fluorosilicate glass (SiOF) with 7% F (modelled as Si36F8O68), reaction Si-F + HBr → Si-Br + HF of one molecule with one Si-F bond, at one 1.58 Å bond picked for a low product, with the attacked Si bonded to 1 F and 3 O, and the leaving F to 1 Si; r²SCAN+rVV10 (remark: the glass is a bond-switching model); ZPVE contribution to the reactant-complex energy (w.r.t. the infinitely separated molecule and glass): 0.03 eV; change in zero-point energy from the isolated gas molecule and empty glass to the transition state: -0.02 eV; ZPVE correction to the reaction energy (free molecule and guest-free glass as reactants, by-product released to the gas phase): 0.04 eV
Si2N2O glass, reaction Si-O + HF → Si-F + H-O of one molecule with one Si-O bond, attack at the Si of one SiO1N3 unit, 1.64 Å bond taken as typical, leaving O shared by 2 Si with a bridging angle of 114°; r²SCAN+rVV10 (remark: a learned potential made the glass); ZPVE contribution to the reactant-complex energy (w.r.t. the infinitely separated molecule and glass): 0.08 eV